First-principles data

* YScN2 [No. 123]: DFT-PBE (remark: doubtful: the gap is so narrow that the bands may be crossed or inverted) calculated bandgap energy 0.07 eV